DFT results

According to DFT (r2SCAN), lithium hafnium niobium nitride (Li2Hf2NbN5) [P-1] (spin polarization neglected) has an energy of formation of -1.53 eV per atom. According to r2SCAN+rVV10, beryllium phosphide (BeP) [P4_2/mnm] has an energy of formation of -0.34 eV per atom. According to DFT (r2SCAN), tantalum carbide (Ta5C3) [R-3m] has an energy of formation of -0.70 eV per atom. At the r2SCAN+rVV10 level, zinc beryllium telluride (ZnBe2Te3) [Imm2] shows an energy of formation of -0.48 eV per atom. According to DFT-PBEsol, manganese hafnium molybdenum nitride (Mn2Hf3MoN3) [Cmme] has an energy of formation of -1.18 eV per atom. According to r2SCAN+rVV10, NiS (nickel(II) sulfide) [P4/nmm] has an energy of formation of -0.34 eV per atom. Measurements on NiS (α) find a formation enthalpy of -82 kJ/mol. At the DFT (r2SCAN) level, intermetallic Ti2NbAl [Pm] shows an energy of formation of -0.28 eV per atom. According to DFT (r2SCAN), Pr2IrPt3 [R-3m] has an energy of formation of -1.01 eV per atom. At the r2SCAN+rVV10 level, MgMn3Te4 [P4/nmm] shows an energy of formation of -0.66 eV per atom. At the DFT (r2SCAN) level, iron indium oxide (FeInO3) [R32] shows an energy of formation of -1.69 eV per atom. At the DFT (r2SCAN) level, barium gallium molybdenum sulfide (BaGa2MoS6) [Pc] shows an energy of formation of -1.22 eV per atom. At the DFT (r2SCAN) level, ScHfGe2N5 [P-1] shows an energy of formation of -0.99 eV per atom.